LAK on r2SCAN geometries predicts that an O atom (bonded to 2 In, 1 Ga and 1 Zn; 2.90 Å from the defect) at an O vacancy holding two H (charge +2; as one H on metal and a hydroxyl; the missing O was bonded to 2 In and 2 Zn; nearest metals In at 2.0 Å, In at 2.2 Å, Zn at 2.2 Å, Zn at 2.3 Å and Ga at 3.4 Å) in amorphous InGaZnO4 of low density (5.24 g/cm³) (remark: such values missed their lab check; a learned potential made the glass) has an oxygen-17 quadrupolar coupling C_Q of 1.57 MHz.